Simulation summary

We ran optB88-vdW on TaWGeSi3 (space group P4mm) and found that its average DOS within approximately ±0.4 eV of the Fermi level is 0.243 states/eV per atom.

We ran r2SCAN meta-GGA on a Ta dopant on a Ti site (TaTi) in AlRh4TiZn2 (space group P4/mmm, tetragonal) (site fraction 1/4) and found that its ΔE_sub is 0.55 eV.

We ran DFT (PBEsol) on the neutral In vacancy (Vac_In) in CInTiV (space group P63mc, hexagonal) (32-atom supercell) and found that its average DOS within approximately ±0.4 eV of the Fermi level is 0.639 states/eV per atom, its near-EF spin polarization is 2.02 %, its total magnetization of the cell is 1.061 μ_B and its max. atomic spin moment ms is 0.117 μ_B.

We ran r2SCAN meta-GGA on the (101) surface plane of PdSr2 (space group I4/mcm, tetragonal) (10.1 Å slab) and found that its vacuum work function is 2.58 eV.

We ran DFT (PBEsol) on Hg2Te3Zn (space group I-4m2, tetragonal) and found that its cell volume per atom is 32.2 Å³ per atom.

We ran HSEsol on an In dopant on an Ag site (InAg) in AgCaPt4 (space group F-43m, cubic) (site fraction 1/8) (remark: doubtful) and found that its average DOS within approximately ±0.4 eV of the Fermi level is 0.344 states/eV per atom.

We ran r2SCAN meta-GGA on the (100) surface plane of tetragonal barium dioxide (space group I4/mmm, tetragonal) (15.1 Å slab) and found that its surface energy per unit area is 1.08 J m-2.

We ran r2SCAN meta-GGA on AgAuCuIn2Sn (space group Pmm2, orthorhombic) and found that its ρ is 9.198 g/cm^3, its average nearest-neighbor distance is 2.718 Å, its average distance from Au to its 8 nearest neighbors is 2.815 Å and its average distance from Cu to its 8 nearest neighbors is 2.706 Å.

We ran DFT (PBEsol) on the (100) surface plane of AlNaSe2 (space group I4/mcm, tetragonal) (3.8 Å slab) and found that its valence band maximum below the vacuum level is 5.95 eV.

When the (10-11) surface plane of hexagonal tantalum diboride (8.3 Å slab) is calculated with HISS, the average DOS within approximately ±0.2 eV of the Fermi level is 0.157 states/eV per atom.

We ran DFT (PBEsol) on the (100) surface plane of Ge3Y (space group Cmcm, orthorhombic) (10.0 Å slab) and found that its vacuum work function is 4.19 eV.

We ran HSE06 hybrid DFT on a (100) film of CuBiO3 (about 10 Å thick (on the ordered crystal's own axes)) and found that its average DOS within approximately ±0.2 eV of the Fermi level is 0.304 states/eV per atom.

We ran DFT (PBEsol) on a Zn dopant on an Al site (ZnAl) in purple gold (AuAl2) (site fraction 1/16) and found that its average DOS within approximately ±0.4 eV of the Fermi level is 0.304 states/eV per atom.

When the (11-20) surface of Ni3AuSn6 (space group R-3m) (4.3 Å film) is calculated with HSE06 hybrid DFT (remark: doubtful), the average DOS within approximately ±0.2 eV of the Fermi level is 0.392 states/eV per atom.

We ran LDA+U on the (110) surface plane of L21 Au2InPr (5.0 Å slab) (remark: doubtful: the cells may be in different spin or electronic states, so their differences needn't come from the stated change) and found that its net magnetization is 0.52 Bohr magnetons per atom.

When a sheet of zirconium disulphide (space group R-3m, rhombohedral) (1 monolayer) is calculated with r2SCAN+D3(BJ), the cleavage energy Ecl is 0.31 J m-2.

We ran r2SCAN meta-GGA on a Si dopant on a C site (SiC) in AgC2Cs (space group P42/mmc, tetragonal) (site fraction 1/16) and found that its ΔE_sub is 1.89 eV.

When a sheet of FeNbSe2 (space group P21/c, monoclinic) (2-layer slab) is calculated with r2SCAN+D3(BJ), the average DOS within approximately ±0.2 eV of the Fermi level is 0.268 states/eV per atom, the near-EF spin polarization is 1.45 % and the max. atomic spin moment ms is 2.575 μ_B.

When W substituting for Hg in cinnabar (HgS) (space group P3221) (1 in 12) is calculated with r2SCAN+SOC, the total magnetization of the cell is 2.036 μ_B, the max. atomic spin moment ms is 1.520 μ_B and the max. abs. orbital moment on a single atom is 0.103 μ_B.

We ran HSE06 hybrid DFT on a Cd dopant on a Ca site (CdCa) in CaGe2PtZn (space group I-4m2, tetragonal) (site fraction 1/5) and found that its average DOS within approximately ±0.4 eV of the Fermi level is 0.269 states/eV per atom.

When a neutral C vacancy (next to 6 Ti) in Ti5TaAl2C4 (space group P-3m1) (48-atom cell) is calculated with GAM, the average DOS within approximately ±0.4 eV of the Fermi level is 0.397 states/eV per atom.

We ran DFT (PBEsol) on Ag2In5Sr (space group Immm, orthorhombic) and found that its cell volume per atom is 24.5 Å³ per atom.

When the (100) surface plane of AuSi2SrZn (space group I-4m2, tetragonal) (6.4 Å slab) is calculated with HSE06 hybrid DFT, the calculated electronic band gap is 0.00 eV.

When Se substituting for P in chalcopyrite CdSnP2 (space group I-42d) (1 in 16) is calculated with HSE06 hybrid DFT, the calculated max. energy gap near EF is 0.921 eV and the calculated gap between the highest occupied and lowest unoccupied levels is 0.000 eV. Measurements on undoped CdSnP2 (chalcopyrite, I-42d) find a band gap of 1.17 eV.

We ran r2SCAN meta-GGA on a Mn dopant on an Ag site (MnAg) in chalcopyrite silver gallium disulfide (space group I-42d, tetragonal) (site fraction 1/8) and found that its a is 5.716 Å, its c is 10.54 Å, its average bond length at the dopant site (4 nearest neighbors) is 2.440 Å and its relative change in mean atomic volume is 0.135 %.

We ran r2SCAN+D3(BJ) on the (010) surface of TiRu3P2 (space group Pmc21) (6.8 Å film) (remark: doubtful: it includes the strain energy of another functional's geometry) and found that its surface energy per unit area is 2.80 J m-2.

When a Br dopant on a F site (BrF) (site 1 of 2) in F6In2Zr (space group C2/m, monoclinic) (site fraction 1/18) is calculated with HISS, the calculated max. energy gap near EF is 3.885 eV and the calculated gap between the highest occupied and lowest unoccupied levels is 3.885 eV.

We ran DFT (PBEsol) on the (100) surface plane of IrPt3 (space group P4/nmm, tetragonal) (5.5 Å slab) and found that its vacuum work function is 5.68 eV.

We ran MS-PBEl on ordered In0.75Al0.25P (space group R-3m, rhombohedral) (remark: doubtful: it includes the strain energy of another functional's geometry) and found that its formation enthalpy is -0.02 eV per atom.

We ran revM06 on Br6GeMn2 (space group C2/m, monoclinic) and found that its calculated max. energy gap near EF is 5.521 eV, its calculated gap between the highest occupied and lowest unoccupied levels is 5.521 eV and its max. atomic spin moment ms is 4.609 μ_B.

When the (010) surface of HfTi2GeO8 (space group Immm) (9.7 Å film) is calculated with BEEF-vdW (remark: doubtful: it includes the strain energy of another functional's geometry), the surface energy per unit area is 1.02 J m-2.

We ran PET-OMat-S (machine-learned potential) on BaIn (space group Cmcm) and found that its cell volume per atom is 37.8 Å³ per atom.